Crystal  Symmetry  Case  Theory  Result
Tl2LiAgBr2Cl2  Pmm2  -  HSE06+BSE  median optical transition energy E_med 5.894 eV
HfPtS3Te  P3m1  uniaxial strain ε = +4.5% along [0001]  r2SCAN+rVV10  median optical transition energy E_med 3.112 eV; E_strained − E_unstrained 3.274 meV/atom; σ (uniaxial, tension positive) 1.004 GPa
InNbO4  P2/c  +1% uniaxial strain along [010]  G0W0+BSE  median optical transition energy E_med 8.148 eV
Mg4SSe2Te  Fmm2  -  evGW@r2SCAN  median optical transition energy E_med 7.844 eV
cubic perovskite KNbO3  -  uniaxial strain ε = +0.5% along [001]  r2SCAN  median optical transition energy E_med 5.479 eV; E_strained − E_unstrained 0.328 meV/atom; σ (uniaxial, tension positive) 1.936 GPa
Pb2MgMoO6  C2/m  -  MS-PBEl  median optical transition energy E_med 4.971 eV
Ca5B3O9F  Cm  +4.5% shear strain between [100] and [010]  r2SCAN  median optical transition energy E_med 11.08 eV; E_strained − E_unstrained 4.145 meV/atom; shear component of the stress tensor 2.300 GPa
SiBr4  I-43m  -  MGGAC  median optical transition energy E_med 10.64 eV
SrCu2GeS4  I-42m  -  AK13  median optical transition energy E_med 6.354 eV
Cs6BiSbTe6  R3m  -  PBEsol  median optical transition energy E_med 4.038 eV
SrTaNO2  Pmc2_1  uniaxial strain ε = -1% along [010]  PBEsol  median optical transition energy E_med 5.596 eV; E_strained − E_unstrained 1.089 meV/atom; σ (uniaxial, tension positive) -2.483 GPa
Hg3ZnS2Se2  Cmm2  -  r2SCAN  median optical transition energy E_med 3.258 eV
Ag2InGaGeO6  C2  -  r2SCAN  median optical transition energy E_med 7.833 eV
wurtzstannite Cu2ZnSnS4  -  -  PBEsol  median optical transition energy E_med 3.700 eV
PICl6  P-42_1m  at 8 GPa  rev-vdW-DF2  median optical transition energy E_med 6.379 eV
InAlCl6  C2  +0.5% uniaxial strain along [100]  rev-vdW-DF2  median optical transition energy E_med 8.889 eV; E_strained − E_unstrained 0.020 meV/atom; σ (uniaxial, tension positive) 0.219 GPa
Sr2HfPtO6  Fm-3m  at 10 GPa  mTASK  median optical transition energy E_med 9.025 eV
CuPN2  I-42d  -  LDA  median optical transition energy E_med 7.455 eV
Ba2BiTaO6  C2/m  +1.5% uniaxial deformation along [001], cell otherwise fixed  PBEsol  median optical transition energy E_med 6.179 eV; E_strained − E_unstrained 2.274 meV/atom; σ (uniaxial, tension positive) 3.450 GPa
Mg2CuGaSe4  I-4  at 2 GPa  r2SCAN  median optical transition energy E_med 6.097 eV
HfTiGe2O8  I-4  biaxially strained by -0.8% in the (001) plane  PBEsol  median optical transition energy E_med 7.294 eV; E_strained − E_unstrained 2.154 meV/atom; average in-plane normal stress (+ tensile, − compressive) -4.113 GPa
CsKCa2Sb2  P4mm  -  TPSS  median optical transition energy E_med 3.452 eV
AgBC4P4  P-43m  -  r2SCAN  median optical transition energy E_med 4.849 eV
Cu2ZnSiTe4  Aem2  -  HSE06  median optical transition energy E_med 4.330 eV